| formula | symmetry | system | theory | remark | result | measured |
|---|---|---|---|---|---|---|
| gas-phase dissociation NiCp2⁻ (rearranged) → NiCp + Cp⁻ | - | - | ωB97M-V//ωB97X-D3(BJ) | not checked against measurements | ΔE of dissociation at 0 K 2.23 eV | - |
| (40-41) twin interface in WC with the WC-type structure | - | - | r2SCAN meta-GGA | not checked against measurements; a lower structure may exist | E_GB 3.264 J/m²; excess volume per unit area 0.15 Å | - |
| tetragonal P42/nmc HfO2 with Nb substituting 12.5% of the cation sites and N substituting 6.25% of the anion sites | - | stress-free, one quasi-random Hf28Nb4O60N4 cell | HSE06 on r2SCAN+rVV10 geometries | not checked against measurements | highest occupied electronic level measured from that of the polar Pca2_1 structure, with energies lined up at the anions -0.21 eV; conduction-band-minimum shift from the polar Pca21 phase's value, anion-aligned 0.31 eV | - |
| isolated neutral H–Li atom pair | - | lowest electronic state found, relative to the separate atoms | scalar-relativistic LDA | not checked against measurements | interatomic potential at 1.2 Å -1.798 eV | - |
| amorphous SiO2 with 4.1 OH per nm² | - | band of the Si-O stretch of OH bonded to Si (mixed with the motion of the slab's own bonds; 4 modes per cell) at the reacting site before the step O-H* + Hf(NEtMe)4 → O-Hf(NEtMe)3* + HNEtMe, 1.5 nm² cell | DFT (PBEsol) | not checked against measurements; one small patch, and a learned potential made the glass | IR intensity per cell from the dynamic dipole normal to the surface 230 km/mol | - |
| gas-phase dissociative ionization e⁻ + MeCH=NH → CH3CHN⁺ (rearranged) + H + 2 e⁻ | - | parent molecule: ethanimine | ωB97M-V//ωB97X-D3(BJ) | - | thermodynamic threshold (T = 0 K) 10.20 eV | - |
| SiN adspecies on the Si termination of NiSi2(111) | - | - | optB88-vdW//rev-vdW-DF2 | the same calculation in rev-vdW-DF2 missed its lab check | formation energy E_f with respect to gaseous NH3, SiH4 and H2 0.49 eV | - |
| the gas-phase silylation Co(CH2CHCH2)(CO)3 + SiH4 → Co(SiH3)(CO)3 + CH3CHCH2 | - | - | transition-state theory with Eckart tunneling on PBE0-D3(BJ)//ωB97X-D3(BJ) | not checked against measurements; part of the path wasn't followed, so the barrier may be higher | base-10 logarithm of the limiting high-pressure rate constant k_∞ in cm³ molecule⁻¹ s⁻¹ at 100 °C -25.6; base-10 logarithm of the limiting high-pressure rate constant k_∞ in cm³ molecule⁻¹ s⁻¹ at 200 °C -23.0; base-10 logarithm of the limiting high-pressure rate constant k_∞ in cm³ molecule⁻¹ s⁻¹ at 300 °C -21.2; base-10 logarithm of the limiting high-pressure rate constant k_∞ in cm³ molecule⁻¹ s⁻¹ at 400 °C -19.9 | - |
| electron-induced dipolar dissociation of gaseous CuHCl into Cl⁻ and CuH⁺ | - | - | PBE0-D3(BJ)//ωB97X-D3(BJ) | not checked against measurements | thermodynamic threshold (T = 0 K) 8.40 eV | - |
| F at the Σ3 (111)[1-10] symmetric tilt grain boundary in bcc Mo | - | one solute atom per 0.69 nm² | r2SCAN meta-GGA | this method missed its lab check | solute binding energy at the most stable site relative to a substitutional site in bulk Mo, negative if bound -2.43 eV | - |
| amorphous mixed oxide of indium, gallium and zinc in the atomic proportions 2:1:2 | - | Zn atom (bonded to 4 O; 3.73 Å from the defect) at interstitial H (charge +1; as a hydroxyl; nearest metals Zn at 2.4 Å, Zn at 2.5 Å, In at 2.8 Å, Ga at 3.0 Å and In at 3.1 Å) | r2SCAN meta-GGA | not checked against measurements; a learned potential made the glass; without the cell's charged background, about 0.2 eV higher per unit of positive charge; with the core hole its sign may differ | initial-state zinc 1s core-electron binding energy minus its mean value in the film without defects 0.32 eV; initial-state contribution to the Zn 1s binding energy shift, referenced to the same atom with no defect present 0.04 eV | - |
| ScNi2Si2 | I4/mmm | r2SCAN structure | LAK + Boltzmann transport with a constant mean free path | the same calculation in r2SCAN missed its lab check | apparent carrier concentration from the magnitude of the mean Hall coefficient at 295 K 10.5 ×10²² cm⁻³; Hall mobility at 295 K normalized to a 1 nm mean free path 0.651 cm² V⁻¹ s⁻¹ | - |
| uncovered (111) face of rhodium | - | Cl atom (bonded to 3 Rh of the surface) of the adsorbed product of the step MoO2Cl2 → MoO2Cl* + Cl*, coverage 1.01 per nm² | r2SCAN ΔSCF on r2SCAN+rVV10 geometries | its lab check passed, but had no case like this; the product may have lower forms | chlorine 2p3/2 electron binding energy below the Fermi level after calibration against a single experimental peak 198.51 eV | - |
| antipolar orthorhombic (Pbca) ZrO2 doped with 3.12 cat.% Mg, charge-compensated by oxygen vacancies on 1.56% of the O sites | - | stress-free, one quasi-random Zr31MgO63 cell | r2SCAN meta-GGA | not checked against measurements | ΔE vs. Pca2_1 -6.9 meV per formula unit | - |
| hexagonal NbAu2 | P6/mmm | r2SCAN structure | r2SCAN + Boltzmann transport with a constant mean free path | this method missed its lab check; the lattice has imaginary phonons at 295 K in one or more functionals; a component's sign depends on the scattering that is assumed; so anisotropic that a polycrystal's value can lie far from the mean | ordinary low-field Hall coefficient R_H for B ∥ a at 295 K (negative for electrons) -0.552 ×10⁻¹⁰ m³/C; ordinary Hall coefficient R_0 in the low-field limit (T = 295 K, H ∥ c, negative for electrons) 14.0 ×10⁻¹⁰ m³/C; ordinary ⟨R_H⟩ (295 K, B → 0, orientation average) 4.32 ×10⁻¹⁰ m³/C | - |
| isolated neutral S–Se atom pair | - | lowest electronic state found, head-on collision, by centre-of-mass energy | scalar-relativistic LDA | not checked against measurements | r_min at 1000 eV 0.513 Å; r_min at 3000 eV 0.3386 Å | - |
| otherwise clean Si(001)-2×1, with its top three layers of Ge | - | reaction Cl* + H* → HCl(g) (recombinative desorption) at the two atoms of one dimer (Ge-Cl and Ge-H), 2.36 nm² cell | transition-state theory on HSE06-D3(BJ)//r2SCAN+rVV10 | r2SCAN+rVV10 missed its lab check on barriers | log10 of the rate constant in s⁻¹ at 400 °C -0.7; log10 of the rate constant in s⁻¹ at 600 °C 2.5; log10 of the rate constant in s⁻¹ at 800 °C 4.6; log10 of the rate constant in s⁻¹ at 1000 °C 5.9 | - |
| the aqueous cleavage of the Ge-Ge bond of Ge(GeH3)(OH)2-GeH3 (a cluster model of germanium) by NH3 | - | 3 further explicit waters, etchant at 1 mol/L, direct path with no adduct | LC-ωPBE-D3(BJ)/SMD//B3LYP-D4 | this method missed its lab check; ωB97M-V's barriers for Ge and SiGe are far above those from measured etch rates | maximum Gibbs energy rise from the reactants or any minimum to a later transition state at 25 °C 135.7 kJ/mol; log10 of the Eyring rate constant per bond (s⁻¹) at 25 °C and 1 M etchant -11.0 | - |
| V_O with added Cl near the a-SiO2/a-InGaZnO4 interface | - | 1.6 Å into the amorphous SiO2 from interface 1 | HSE06 hybrid DFT | one site in one model; a nearby site is lower; a lower state of another sort isn't counted; includes a wider rearrangement of the stack; not checked against measurements | energy required to remove the Cl atom to a free neutral atom at fixed defect charge +1 5.88 eV | - |
| cubic Al3Li | Pm-3m | random distribution of aluminum vacancies, 5.8 per 100 lattice sites, or 8% of the Al sites, atoms at rest, averaged over directions | PBEsol + Kubo-Greenwood | not checked against measurements | residual resistivity ρ_0 26.5 micro-ohm cm; concentration-normalised residual resistivity of the defects 4.6 μΩ cm per % of sites | - |
| third intermediate in the aqueous cleavage of the Si-N bond of Si(NHSiH3)2F-NHSiH3 (a cluster model of silicon nitride) by F⁻ | - | 3 further explicit waters, etchant at 1 mol/L, associative path; at this point: adduct | ωB97M-V/SMD//B3LYP-D4 | - | Wiberg bond index of the Si–N bond to the leaving group 0.59; central Si atomic charge (IAO) 1.81 e; IAO charge on the leaving N -1.18 e; Wiberg bond index of the newly formed Si–O bond 0.54 | - |
| Ni2Si | Pnma | (110) surface, outer planes as cut: Ni/Si/Si/Ni at depths of 0.0/0.1/0.4/0.5 Å, axes: 5.0 × 3.7 × 7.0 Å | RPBE//rev-vdW-DF2 | not checked against measurements | electron work function 4.64 eV | Ni2Si (Pnma): work function 4.79 eV (polycrystal) |
| clean CoSi2(111) surface with Si–Co–Si trilayer termination | - | Si atom (in Cl2Si; bonded to 2 Cl, and to Co and Si of the surface) of reacted SiHCl3 (split into Cl2Si (on Co and Si), H (on Si) and Cl (on Co and Si)), coverage 0.91 per nm² | RPBE ΔSCF on r2SCAN+rVV10 geometries | its lab check passed, but had no case like this; other products may be lower | silicon 2p3/2 electron binding energy below the Fermi level after calibration against a single experimental peak 101.20 eV; Si 2p3/2 core-level shift with respect to the substrate line 1.70 eV | - |
| m-Hf0.5Zr0.5O2 (001) slab in vacuum (P21/c, 6 cation layers) | - | Hf and Zr in alternate planes, at +3% biaxial strain, bare | HSE06 on r2SCAN+rVV10 geometries | not checked against measurements; the k-mesh can miss a band edge | mean electron affinity χ of the two faces, referenced to the bulk conduction band minimum 2.85 eV | - |
| uncovered (111) face of copper | - | Cl atom (bonded to 3 Cu of the surface) of reacted ClF (split into F (on Cu) and Cl (on Cu)), coverage 1.14 per nm² | RPBE ΔSCF on r2SCAN+rVV10 geometries | its lab check passed, but had no case like this; other products may be lower | chlorine 2p3/2 electron binding energy below the Fermi level after calibration against a single experimental peak 198.37 eV | - |
| SiBrCl3 adsorbed on Si-terminated Mo3Si(110) | - | - | r2SCAN+rVV10//rev-vdW-DF2 | the same calculation in rev-vdW-DF2 missed its lab check on binding energies; an adsorbed state has a lower form, perhaps behind a barrier | harmonic Gibbs free energy of adsorption at 10 Pa and 200 °C 0.71 eV; harmonic Gibbs free energy of adsorption at 10 Pa and 300 °C 0.96 eV; harmonic Gibbs free energy of adsorption at 10 Pa and 400 °C 1.20 eV | - |
| the aqueous cleavage of the Si-Ge bond of SiF3-GeH3 (a cluster model of SiGe) by HF2⁻ | - | 3 further explicit waters, etchant at 1 mol/L, associative path | ωB97M-V/SMD//B3LYP-D4 | this method missed its lab check; a structure keeps a stray imaginary mode | relative electronic energy of the product complex (separated reactants set to zero) -209.1 kJ/mol | - |
| gaseous S(NMe2) | - | - | ωB97M-V//PBE0-D3(BJ) | - | ground-state 2S+1 2 | - |
| surface reaction Al(CH3CH(CH2)CH3)[MeC(NMe)2]* → Al(CH3CH(CH2)CH3)* + MeC(NMe)2* on NiAl(110) terminated by Al and Ni | - | Me-amd: N,N'-dimethylacetamidinate | rev-vdW-DF2 | this method puts whole depositions too far uphill | reaction energy for separately adsorbed reactants and products 0.50 eV | - |
| SiH3Cl* ⟶ SiH3* + Cl* at the Si-terminated (011) facet of PtSi (lattice constants b < a < c) | - | - | RPBE//rev-vdW-DF2 | - | apparent activation energy relative to the gas-phase reactant 0.88 eV | - |
| product complex for SiCl3(CH2CH2CH3) + Si(CH3)(OSiH3)3 → SiCl2(CH3)(CH2CH2CH3) + SiCl(OSiH3)3 in the gas phase | - | singlet; second reactant: a molecular model of a methyl; surface modeled: a low-k organosilicate | ωB97X-D3(BJ) | - | Si-Cl bond length (bond that breaks during the reaction) 4.17 Å; bond order (Mayer) of the Si–Cl bond broken on going from reactants to products 0.00; Si-C bond length (bond that breaks during the reaction) 4.42 Å; bond order (Mayer) of the Si–C bond broken on going from reactants to products 0.00; r_Si–C (bond formed during the reaction) 1.85 Å; Si-C MBO (bond formed on reaction) 1.19 | - |
| Si44N62H26 model of a-SiN:H with 20% hydrogen content | - | reaction Si-H + NH3 → Si-NH2 + H2 of one molecule with one Si-H bond, at one 1.49 Å bond picked for a low product, with the attacked Si bonded to 1 H and 3 N, and the leaving H to 1 Si, in the product | r2SCAN+rVV10 | the glass is a bond-switching model; other bonds change too | net atomic charge on the attacked Si (Bader) 3.08 e; Bader charge of the nitrogen from the molecule -1.66 e | - |